First-principles data

Crystal & Space group & Case & Method & Remark & Result & expt. \\
\hline
ZnCu(10-10) slab & R-3m & 4.5 Å thick film & DFT-PBEsol & - & E_surf 1.3 J m-2 & - \\
Nb2W3Mo2 & C2/m & - & PET-OMat-S (machine-learned potential) & - & G_H 94.96 GPa; Hill-averaged Young's modulus 252.4 GPa; ν_VRH 0.329; polycrystalline longitudinal elastic wave velocity v_l 5.295 km/s; transverse elastic wave velocity in the polycrystal 2.672 km/s; elastic Debye temperature θ_D 349.9 K & - \\
Al2PAs & R3m & Sn-for-As substitution (Sn_As), +1.2% equibiaxial strain in (0001) ∥ cubic {111}, replacing 1 in every 7 & SevenNet-0+D3(BJ) (machine-learned potential) & - & substitutional energy 1.6 eV & - \\
Li2O & Fm-3m & (110) surface, 14.7 Å film & SevenNet-l3i5 (machine-learned potential) & - & E_surf 0.9 J m-2 & - \\
In2GaAl2P5 & Cm & neutral Al interstitial, 30-atom cell & PBE+D3(BJ) & - & theoretical maximum gap around the Fermi energy 0.733 eV; theoretical gap between the highest occupied and lowest unoccupied levels 0.000 eV & - \\
Ga2Sr & P6/mmm & K-for-Sr substitution (K_Sr), site fraction 1/8 & DFT-PBEsol & - & a-axis lattice constant 4.314 Å; lattice constant c 4.770 Å; average bond length at the dopant site (12 nearest neighbors) 3.475 Å; ΔV_atom/V_atom 1.111 % & - \\
Zr2Hf2N3 & R3m & neutral N monovacancy (V_N) (site 3 of 3), 28 atoms per supercell & DFT (r2SCAN) & doubtful & D(E) averaged from about 0.4 eV below to about 0.4 eV above E_F 0.435 states/eV per atom & - \\
Mo2S3Se & Pm & - & rVV10 & - & volume per atom 19 Å³ per atom & - \\
NbTaLi2O6 & R-3 & - & DFT-PBE & - & a-axis lattice constant 5.203 Å; lattice constant c 13.83 Å; theoretical density 5.897 g/cm³; mean nearest-neighbour (NN) spacing 1.996 Å; shortest nearest-neighbor distance 1.994 Å & - \\
Zn2Mg3O5 & C2/m & - & MACE-MPA-0 (machine-learned potential) & - & lowest zone-center optical phonon frequency (negative if imaginary) 127.9 cm^-1 & - \\
InScYN3 & Imm2 & - & DFT (r2SCAN) & - & formation energy per atom -1.4 eV per atom & - \\
Pt2Ti2GeSi & Pmn21 & Ga-for-Si substitution (Ga_Si), site fraction 1/4 & MS2 & - & D(E) averaged from about 0.4 eV below to about 0.4 eV above E_F 0.492 states/eV per atom & - \\
NiPd & R-3m & - & DFT (LDA) & - & D(E) averaged from about 0.4 eV below to about 0.4 eV above E_F 1.538 states/eV per atom; spin polarization near the Fermi level -56.06 %; maximum site-projected spin moment 0.746 μ_B & - \\
FeCuI4 & P2/m & freestanding sheet, layer count 1 & rev-vdW-DF2 & - & work function Φ 5.5 eV & - \\
CsBiF6 & R-3 & (11-20) surface, 4.0 Å film & DFT-PBEsol & - & valence band maximum below the vacuum level 9.4 eV & - \\
Sn2SSe & Pmc21 & freestanding sheet, layer count 1 & PBE0@PBE & - & E_vac − E_CBM 2.7 eV & - \\
BN & Fmm2 & neutral H interstitial, under +0.75% of biaxial strain in the (010) plane, 24-atom cell, B-rich & DFT (LDA) & doubtful: it includes the strain energy of another functional's geometry & formation energy 2.6 eV & - \\
WGeSi(110) slab & I4mm & 11.6 Å thick film & DFT-PBE & - & work function Φ 4.3 eV & - \\
Sn2HfGeO8 & Cmm2 & neutral O monovacancy (V_O) (site 1 of 4), 24-atom supercell, referenced to the pure elements & DFT (LDA) & - & formation energy 4.6 eV & - \\
VHfO4 & - & (110)-oriented film, ~7 Å slab cut parallel to the {100} planes of the tetragonal parent structure & DFT (r2SCAN) & - & magnetic moment per atom 0.2 Bohr magnetons per atom & - \\
InAlPAs & P3m1 & (11-20) surface, 8.2 Å film & WC & doubtful: it includes the strain energy of another functional's geometry & E_surf 0.6 J m-2 & - \\
hcp Cu(11-20) slab & P63/mmc & 5.1 Å thick film & DFT-PBE & - & D(E) averaged from about 0.2 eV below to about 0.2 eV above E_F 0.387 states/eV per atom & - \\
wurtzite CdO & P63mc & (10-10) surface, 6.2 Å film & DFT (LDA) & - & theoretical band gap 0.6 eV & bulk CdO (Fm-3m): optical gap 2.1 eV (mostly optical gaps, may exceed electronic gap) \\
Ga4Fe2WMoGe4 & I-42m & - & MACE-MPA-0 (machine-learned potential) & - & formation energy per atom 0.0 eV per atom & - \\
hexagonal CdTe(11-20) slab & - & 6.9 Å thick film & DFT (LDA) & - & E_vac − E_CBM 3.7 eV & CdTe (zinc blende, F-43m): electron affinity 4.3 eV \\
Pt3CuAl4 & R3 & Cd substituting for Al (next to 2 Cu and 5 Pt), 6.25% Cd & DFT-PBE & - & a-axis lattice constant 6.920 Å; lattice constant c 8.524 Å; average bond length at the dopant site (7 nearest neighbors) 2.757 Å; ΔV_atom/V_atom 1.388 % & - \\
Al6CuNi2Pt(11-20) slab & P3m1 & 4.1 Å thick film & EAM (force field) & - & E_surf 1.1 J m-2 & - \\
Bi2Sb4Te9 & - & freestanding sheet & DFT-PBE & - & theoretical band gap 0.7 eV & - \\
Sn2ZrS6 & C2/m & - & rev-vdW-DF2 & - & formation energy per atom -0.9 eV per atom & - \\
MoTi3N2(100) slab & Imm2 & 6.3 Å thick film & DFT-PBE & - & E_surf 1.9 J m-2 & - \\
LuCsS2(11-20) slab & R-3m & 4.0 Å thick film & DFT (r2SCAN) & - & valence band maximum below the vacuum level 5.2 eV & - \\
NbTaSc2Ba4O12 & I4/mmm & - & optB88-vdW & doubtful & directional harmonic mean hole mass ⟨1/m_h*⟩⁻¹ 1.722 m₀ & - \\